formula, space group, method, absorption of a small sphere in water (400 to 700 nm) [μm²/μm³], absorption of a small sphere in water (700 to 1350 nm) [μm²/μm³]
ordered TiGe1.5Si0.5, Pmma, DFT (r2SCAN), 8.4, 3.7
lanthanum gallium silicide LaGaSi2, P-3m1, DFT (r2SCAN), 12, 5.4